Simulation summary

At the r2SCAN meta-GGA level, an O atom (bonded to 1 In, 1 Ga and 1 Zn; 3.31 Å from the defect) at interstitial H (charge -1; as a hydroxyl; nearest metals Zn at 2.4 Å, In at 2.6 Å, In at 2.6 Å, Zn at 2.8 Å and In at 3.2 Å) in amorphous InGaZnO4 (remark: not checked against measurements; a learned potential made the glass; it may ionize in a larger cell; metals trap two of the electrons, and in HSE06 such forms are almost never as stable as charge +1; includes a lasting rearrangement of the glass; without the cell's charged background, about 0.2 eV higher per unit of positive charge; with the core hole its sign may differ) shows an O 1s binding energy shift in the initial-state approximation, relative to the O mean in the pristine film of -0.33 eV and an O 1s binding energy shift without final-state effects, relative to the same atom in the absence of the defect of 0.15 eV.

According to r2SCAN meta-GGA, an O atom (bonded to 1 In, 1 Ga and 2 Zn; to 1 In, 1 Ga and 1 Zn without the defect; 3.91 Å from the defect) at interstitial H (charge -1; as a hydroxyl; nearest metals Zn at 2.4 Å, Zn at 2.4 Å, Zn at 2.6 Å, Ga at 2.7 Å and Ga at 2.8 Å) in amorphous In-Ga-Zn oxide (In:Ga:Zn = 1:3:6) (remark: not checked against measurements; a learned potential made the glass; metals trap two of the electrons, and in HSE06 such forms are almost never as stable as charge +1; includes a lasting rearrangement of the glass; without the cell's charged background, about 0.2 eV higher per unit of positive charge; with the core hole its sign may differ) has an O 1s binding energy shift in the initial-state approximation, relative to the O mean in the pristine film of -0.01 eV and an O 1s binding energy shift without final-state effects, relative to the same atom in the absence of the defect of 0.42 eV.

According to r2SCAN meta-GGA, an O atom (bonded to 1 In, 1 Ga and 2 Zn; to 3 Zn without the defect; 2.38 Å from the defect) at interstitial H (charge -1; as H on metal; nearest metals Zn at 1.6 Å, Zn at 1.9 Å, Zn at 2.8 Å, Zn at 3.0 Å and In at 3.1 Å) in a-In–Ga–Zn–O with cation ratio In:Ga:Zn = 2:1:3 (remark: not checked against measurements; a learned potential made the glass; the structure isn't a minimum in HSE06; usually not the lowest form at this charge; without the cell's charged background, about 0.2 eV higher per unit of positive charge; with the core hole its sign may differ) has an O 1s binding energy shift in the initial-state approximation, relative to the O mean in the pristine film of -0.41 eV and an O 1s binding energy shift without final-state effects, relative to the same atom in the absence of the defect of -0.26 eV.

At the r2SCAN meta-GGA level, an O atom (bonded to 4 In; 2.51 Å from the defect) at an O vacancy holding one H (charge -1; as H on metal; the missing O was bonded to 4 In; nearest metals In at 2.1 Å, In at 2.3 Å, In at 2.3 Å, In at 2.6 Å and Ga at 3.1 Å) in amorphous indium-gallium oxide (1:1 In:Ga) (remark: not checked against measurements; a learned potential made the glass; it may ionize in a larger cell; metals trap two of the electrons, and in HSE06 such forms are almost never as stable as charge +1; without the cell's charged background, about 0.2 eV higher per unit of positive charge; with the core hole its sign may differ) shows an O 1s binding energy shift in the initial-state approximation, relative to the O mean in the pristine film of 0.17 eV and an O 1s binding energy shift without final-state effects, relative to the same atom in the absence of the defect of 0.14 eV.

According to r2SCAN meta-GGA, an O atom (bonded to 4 Ga; 3.46 Å from the defect) at interstitial H (charge -1; as H on metal; nearest metals Ga at 1.6 Å, Ga at 2.5 Å, Ga at 2.6 Å, Ga at 2.8 Å and Ga at 3.7 Å) in amorphous Ga2O3 (remark: not checked against measurements; a learned potential made the glass; usually not the lowest form at this charge; includes a lasting rearrangement of the glass; without the cell's charged background, about 0.2 eV higher per unit of positive charge; with the core hole its sign may differ) has an O 1s binding energy shift in the initial-state approximation, relative to the O mean in the pristine film of -0.40 eV and an O 1s binding energy shift without final-state effects, relative to the same atom in the absence of the defect of -0.29 eV.

At the r2SCAN meta-GGA level, an O atom (bonded to 2 In and 1 Ga; 3.12 Å from the defect) at an O vacancy (charge 0; the missing O was bonded to 2 Ga and 1 Zn; nearest metals Ga at 1.6 Å, Ga at 1.6 Å, Zn at 2.4 Å, Zn at 3.2 Å and Zn at 3.6 Å) in a-In–Ga–Zn–O with cation ratio In:Ga:Zn = 1:1:2 (remark: not checked against measurements; a learned potential made the glass; with the core hole its sign may differ) shows an O 1s binding energy shift in the initial-state approximation, relative to the O mean in the pristine film of -0.21 eV and an O 1s binding energy shift without final-state effects, relative to the same atom in the absence of the defect of -0.08 eV.

At the r2SCAN meta-GGA level, an O atom (bonded to 3 In; to 4 In without the defect; 3.39 Å from the defect) at an O vacancy holding one H (charge -1; as H on metal; the missing O was bonded to 3 In and 1 Ga; nearest metals In at 2.1 Å, Ga at 2.2 Å, In at 2.5 Å, In at 2.7 Å and In at 3.7 Å) in amorphous indium-gallium oxide (3:1 In:Ga) (remark: not checked against measurements; a learned potential made the glass; it may ionize in a larger cell; metals trap two of the electrons, and in HSE06 such forms are almost never as stable as charge +1; without the cell's charged background, about 0.2 eV higher per unit of positive charge; with the core hole its sign may differ) shows an O 1s binding energy shift in the initial-state approximation, relative to the O mean in the pristine film of -0.05 eV and an O 1s binding energy shift without final-state effects, relative to the same atom in the absence of the defect of 0.00 eV.

At the r2SCAN meta-GGA level, an O atom (bonded to 1 Ga and 2 Zn; 2.94 Å from the defect) at an O vacancy (charge 0; the missing O was bonded to 2 Ga and 1 Zn; nearest metals Ga at 1.4 Å, Ga at 1.6 Å, Zn at 1.7 Å, Ga at 3.1 Å and Ga at 3.5 Å) in amorphous In-Ga-Zn oxide (In:Ga:Zn = 1:1:4) (remark: not checked against measurements; a learned potential made the glass; with the core hole its sign may differ) shows an O 1s binding energy shift in the initial-state approximation, relative to the O mean in the pristine film of -0.41 eV and an O 1s binding energy shift without final-state effects, relative to the same atom in the absence of the defect of -0.07 eV.

At the r2SCAN meta-GGA level, an O atom (bonded to 2 In and 1 Ga; 2.77 Å from the defect) at an O vacancy holding one H (charge -1; as H on metal; the missing O was bonded to 3 In; nearest metals In at 1.5 Å, In at 2.2 Å, Ga at 2.5 Å, In at 2.7 Å and In at 3.5 Å) in a-In–Ga–Zn–O with cation ratio In:Ga:Zn = 3:1:2 (remark: not checked against measurements; a learned potential made the glass; it may ionize in a larger cell; metals trap two of the electrons, and in HSE06 such forms are almost never as stable as charge +1; includes a lasting rearrangement of the glass; without the cell's charged background, about 0.2 eV higher per unit of positive charge; with the core hole its sign may differ) shows an O 1s binding energy shift in the initial-state approximation, relative to the O mean in the pristine film of 0.03 eV and an O 1s binding energy shift without final-state effects, relative to the same atom in the absence of the defect of 0.09 eV.

At the r2SCAN meta-GGA level, an O atom (bonded to 3 In; 3.72 Å from the defect) at an O vacancy (charge +2; the missing O was bonded to 3 In; nearest metals In at 1.7 Å, In at 2.3 Å, In at 2.4 Å, In at 3.1 Å and In at 3.3 Å) in amorphous In-Ga-Zn oxide (In:Ga:Zn = 10:1:1) (remark: not checked against measurements; a learned potential made the glass; includes a lasting rearrangement of the glass; without the cell's charged background, about 0.2 eV higher per unit of positive charge; with the core hole its sign may differ) shows an O 1s binding energy shift in the initial-state approximation, relative to the O mean in the pristine film of -0.41 eV and an O 1s binding energy shift without final-state effects, relative to the same atom in the absence of the defect of -0.04 eV.

According to r2SCAN meta-GGA, an O atom (bonded to 4 Zn; 3.08 Å from the defect) at interstitial H (charge -1; as a hydroxyl; nearest metals Zn at 2.3 Å, Zn at 2.4 Å, In at 2.7 Å, Zn at 2.7 Å and Zn at 2.8 Å) in amorphous indium-zinc oxide (1:3 In:Zn) (remark: not checked against measurements; a learned potential made the glass; it may ionize in a larger cell; metals trap two of the electrons, and in HSE06 such forms are almost never as stable as charge +1; without the cell's charged background, about 0.2 eV higher per unit of positive charge; with the core hole its sign may differ) has an O 1s binding energy shift in the initial-state approximation, relative to the O mean in the pristine film of -0.60 eV and an O 1s binding energy shift without final-state effects, relative to the same atom in the absence of the defect of -0.53 eV.

At the PBEsol on HSE06 geometries level, the model's only O atom bonded to one Al, one Ga and one Zn in the amorphous In3GaZn2O8 in a stack of amorphous Al2O3/amorphous In3GaZn2O8 heterostructure (remark: atoms' shifts narrowly missed their lab check; one small model of the interface) shows an initial-state contribution to the O 1s binding-energy shift, measured from the mean line inside amorphous In3GaZn2O8 of -0.56 eV.

At the r2SCAN meta-GGA level, an O atom (bonded to 4 In; 2.74 Å from the defect) at an O vacancy (charge 0; the missing O was bonded to 4 In; nearest metals In at 1.6 Å, In at 2.0 Å, In at 2.2 Å, In at 2.6 Å and Ga at 3.7 Å) in a-In–Ga–Zn–O with cation ratio In:Ga:Zn = 4:1:1 (remark: not checked against measurements; a learned potential made the glass; it may ionize in a larger cell; with the core hole its sign may differ) shows an O 1s binding energy shift in the initial-state approximation, relative to the O mean in the pristine film of -0.24 eV and an O 1s binding energy shift without final-state effects, relative to the same atom in the absence of the defect of 0.18 eV.

According to r2SCAN meta-GGA, an O atom (bonded to 3 In; 2.62 Å from the defect) at an O vacancy holding one H (charge -1; as H on metal; the missing O was bonded to 2 In, 1 Ga and 1 Zn; nearest metals In at 1.5 Å, In at 1.8 Å, In at 2.6 Å, In at 2.8 Å and Ga at 3.4 Å) in a-In–Ga–Zn–O with cation ratio In:Ga:Zn = 2:3:1 (remark: not checked against measurements; a learned potential made the glass; metals trap two of the electrons, and in HSE06 such forms are almost never as stable as charge +1; without the cell's charged background, about 0.2 eV higher per unit of positive charge; with the core hole its sign may differ) has an O 1s binding energy shift in the initial-state approximation, relative to the O mean in the pristine film of -0.54 eV and an O 1s binding energy shift without final-state effects, relative to the same atom in the absence of the defect of 0.20 eV.

According to r2SCAN meta-GGA, an O atom (bonded to 2 In and 1 Ga; 2.73 Å from the defect) at interstitial H (charge -1; as H on metal; nearest metals Zn at 1.7 Å, In at 1.8 Å, Zn at 2.6 Å, Zn at 3.1 Å and Ga at 3.2 Å) in a-In–Ga–Zn–O with cation ratio In:Ga:Zn = 5:1:3 (remark: not checked against measurements; a learned potential made the glass; usually not the lowest form at this charge; without the cell's charged background, about 0.2 eV higher per unit of positive charge; with the core hole its sign may differ) has an O 1s binding energy shift in the initial-state approximation, relative to the O mean in the pristine film of -0.20 eV and an O 1s binding energy shift without final-state effects, relative to the same atom in the absence of the defect of -0.17 eV.

At the r2SCAN meta-GGA level, an O atom (bonded to 3 In; 2.99 Å from the defect) at interstitial H (charge -1; as a hydroxyl; nearest metals In at 2.6 Å, In at 2.7 Å, In at 2.7 Å, In at 3.2 Å and In at 3.2 Å) in amorphous In2O3 (remark: not checked against measurements; a learned potential made the glass; it may ionize in a larger cell; metals trap two of the electrons, and in HSE06 such forms are almost never as stable as charge +1; includes a lasting rearrangement of the glass; without the cell's charged background, about 0.2 eV higher per unit of positive charge; with the core hole its sign may differ) shows an O 1s binding energy shift in the initial-state approximation, relative to the O mean in the pristine film of 0.19 eV and an O 1s binding energy shift without final-state effects, relative to the same atom in the absence of the defect of 0.29 eV.

According to r2SCAN meta-GGA, an O atom (bonded to 3 In; 3.36 Å from the defect) at interstitial H (charge +1; as a hydroxyl; nearest metals In at 2.5 Å, In at 2.7 Å, In at 2.7 Å, In at 2.7 Å and Zn at 2.7 Å) in a-In–Ga–Zn–O with cation ratio In:Ga:Zn = 2:2:1 (remark: not checked against measurements; a learned potential made the glass; includes a lasting rearrangement of the glass; without the cell's charged background, about 0.2 eV higher per unit of positive charge; with the core hole its sign may differ) has an O 1s binding energy shift in the initial-state approximation, relative to the O mean in the pristine film of -0.52 eV and an O 1s binding energy shift without final-state effects, relative to the same atom in the absence of the defect of 0.12 eV.

According to r2SCAN meta-GGA, an O atom (bonded to 3 Ga; 2.87 Å from the defect) at interstitial H (charge +1; as a hydroxyl; nearest metals Ga at 2.3 Å, Ga at 2.6 Å, Ga at 2.6 Å, Ga at 2.7 Å and Ga at 2.9 Å) in amorphous indium-gallium oxide (1:5 In:Ga) (remark: not checked against measurements; a learned potential made the glass; without the cell's charged background, about 0.2 eV higher per unit of positive charge; with the core hole its sign may differ) has an O 1s binding energy shift in the initial-state approximation, relative to the O mean in the pristine film of 0.17 eV and an O 1s binding energy shift without final-state effects, relative to the same atom in the absence of the defect of 0.18 eV.